Within r2SCAN, AlRu₂Y₂ (Immm) is found to have a 44 component of the elastic stiffness tensor in Voigt notation of 20.6 GPa, a 55 component of the elastic stiffness tensor in Voigt notation of 51.2 GPa and a 66 component of the elastic stiffness tensor in Voigt notation of 38.2 GPa.

AgCu2TeS (P21/m) was studied in r2SCAN, where its unscreened free-carrier plasma energy ħω_p equals 2.78 eV, its lowest principal unscreened plasma frequency equals 1.88 eV, its lowest-energy plasmon equals 1.74 eV, its above-plasmon transparency window width equals 0.00 eV, its αs (opaque sample) equals 61 % and its visible light transmission (VLT) through a 10 nm film equals 69 %.